{"formula": "BaHBrCl", "sg": "Pm", "case": "-0.5% biaxial strain in the (001) plane", "xc": "DFT-r2SCAN", "volume [Å³ per atom]": 27.1}